{"compound": "zinc-blende GaAs", "space_group": "F-43m", "system": "Si_Ga-S_As pair, charge 0, C3v symmetry, atom: the defect's S, with 3 Ga as neighbours", "method": "DFT (r2SCAN)", "highest single-atom vibrational wavenumber with all other atoms frozen [1/cm]": 300, "middle principal Einstein frequency of the atom with the rest of the lattice held fixed [1/cm]": 299, "single-atom vibrational frequency in the softest direction with all other atoms frozen [1/cm]": 129}
{"compound": "monoclinic ZrO2", "space_group": "P21/c", "system": "Al_Zr-Al_Zr pair, charge -1, spin 1/2, about C1 symmetry, nucleus: Zr with 7 O at 2.09 to 2.25 Å, 3.42 Å from the atom with the most spin", "method": "r2SCAN on HSE06 geometries", "remark": "this charge is never the stable one", "N↑ − N↓ in the atom's Voronoi cell [electrons]": -0.003}